Relaxed structures from a DFT study of these cases:
- the reaction Mn* + 2 Cl* → Mn vacancy + MnCl2(g) at a top Mn atom (originally bonded to 5 Cl) on MnCl2(10-14)
- the reaction Mn* + 2 Cl* + 2 SMe2(g) → Mn vacancy + MnCl2(SMe2)2(g) at a top Mn atom (originally bonded to 5 Cl) on MnCl2(10-14)
- the etch reaction MnCl2(s) + 2 SMe2(g) → MnCl2(SMe2)2(g) of bulk MnCl2 (R-3m)
- a top Mn atom (originally bonded to 5 Cl) carrying 1 SMe2 on MnCl2(10-14)

They can include metastable forms and reference structures, such as a clean host or a free molecule. Learned potentials proposed many of the starting structures, and made any amorphous part.

A molecule (C4Cl2H12MnS2, net moment 5 μB), relaxed in r2SCAN+rVV10:
21
C4Cl2H12MnS2
Mn -0.147 -0.509 -0.457
Cl 0.539 -0.087 -2.565
Cl -1.224 -2.255 0.482
S -1.671 1.428 0.089
C -1.15 2.735 -1.042
C -3.091 0.766 -0.811
H -0.262 3.195 -0.612
H -1.94 3.48 -1.122
H -0.901 2.309 -2.013
H -3.417 -0.122 -0.274
H -3.888 1.509 -0.83
H -2.796 0.492 -1.824
S 2.003 -0.348 0.857
C 2.81 -1.716 -0.005
C 1.621 -1.137 2.434
H 2.161 -2.592 -0.001
H 3.761 -1.939 0.477
H 2.974 -1.389 -1.029
H 1.093 -0.403 3.04
H 0.977 -2 2.272
H 2.548 -1.417 2.932

A molecule (C4Cl2H12MnS2, net moment 5 μB), relaxed in r2SCAN+rVV10:
21
C4Cl2H12MnS2
Mn -1.131 0.448 1.723
Cl 0.286 0.113 3.444
Cl -3.162 1.029 0.936
S 0.232 2.181 0.465
C -0.113 1.948 -1.288
C 1.969 1.711 0.564
H -1.192 2.042 -1.403
H 0.392 2.713 -1.876
H 0.204 0.957 -1.614
H 2.218 1.692 1.623
H 2.584 2.446 0.046
H 2.128 0.719 0.145
S -1.002 -1.88 0.716
C -1.726 -1.815 -0.933
C 0.734 -2.187 0.342
H -2.758 -1.495 -0.798
H -1.694 -2.801 -1.393
H -1.21 -1.087 -1.556
H 1.275 -2.068 1.28
H 0.863 -3.2 -0.036
H 1.104 -1.467 -0.387
